Crystal; Case; Theory; Kinetic energy of Pt along the surface normal at t = 21.26 fs [eV]; Kinetic energy of Pt along the surface normal at t = 38.55 fs [eV]; Kinetic energy of Pt along the surface normal at t = 61.22 fs [eV]; Kinetic energy of Pt along the surface normal at t = 82.81 fs [eV]; Kinetic energy of Pt along the surface normal at t = 114.23 fs [eV]; Kinetic energy of Pt along the surface normal at t = 150.23 fs [eV]
uncovered Pt(111) substrate; recoil ejection of Pt from the surface, 7.781 eV of kinetic energy imparted along the outward normal to the outermost Pt, bound to the surface by 9 Pt–Pt bonds, 0.80 nm² supercell at 0 K, one MD run; r2SCAN molecular dynamics; 7.18; 6.31; 4.93; 3.65; 2.22; 1.33